Formula & Space group & Case & Functional & Remark & Result \\
\hline
Cs$_2$HfI$_6$ (111) & Fm$\bar{3}$m, cubic & against: water & band alignment in G0W0 (on r2SCAN's bands) & about 0.5 eV less on a face of like energy & G0W0 driving force for photocatalytic hydrogen evolution at pH 7 1.02 eV; lesser of the water reduction and oxidation margins at pH 7 from G_0W_0 band edges of the most stable face 1.02 eV \\
K2Pb2Te3 & C2/c & (010) surface & band alignment in G0W0 (on r2SCAN's bands) & about 1.2 eV more on a face of like energy & G0W0 driving force for photocatalytic hydrogen evolution at pH 7 0.60 eV \\
α-Ge$_3$N$_4$ (0001) & - & - & band alignment in G0W0 (on r2SCAN's bands) & about 0.3 eV more on a face of like energy & G0W0 driving force for photocatalytic hydrogen evolution at pH 7 0.16 eV; lesser of the water reduction and oxidation margins at pH 7 from G_0W_0 band edges of the most stable face 0.16 eV \\
Sr$_4$Bi$_2$ScInO$_{12}$ (001) & P$\bar{1}$, triclinic & against: water & band alignment in G0W0 (on r2SCAN's bands) & from the mean of two faces 1.7 eV apart; about 1.5 eV less on a face of like energy; a learned potential puts a cut that couldn't be used 0.10 J/m² lower & G0W0 driving force for photocatalytic hydrogen evolution at pH 7 0.95 eV; lesser of the water reduction and oxidation margins at pH 7 from G_0W_0 band edges of the most stable face 0.95 eV \\